Computed values

Q: What does PBEsol give for Mg3AuZn2 [P4/mmm]?
A: The bulk modulus is 65 GPa.

Q: What does rVV10 give for 2H-WS2 [P63/mmc]?
A: The bulk modulus is 60 GPa.
In experiments on it, the bulk modulus is 61 GPa.

Q: What does r2SCAN give for MgZn3STe3 [Amm2]?
A: The bulk modulus is 49 GPa.

Task: estimate the MACE-MPA-0 (machine-learned potential) result for IrRhCoNi [R3m].
Answer: bulk modulus 261 GPa